DFT results

When ordered AlP$_{0.5}$As$_{0.5}$ [P2$_1$/m] is calculated with DFT-PBEsol, the volume per atom is 22.4 A^3/atom.